DFT results

IrZn2Al (I4/mmm, no. 139); r2SCAN meta-GGA; real part of the dielectric function at 633 nm: 7.8; optical dielectric constant (imaginary part, 633 nm): 13
Ni2PtSe4 (Fd-3m, no. 227); r2SCAN meta-GGA; real part of the dielectric function at 633 nm: -6.5; optical dielectric constant (imaginary part, 633 nm): 19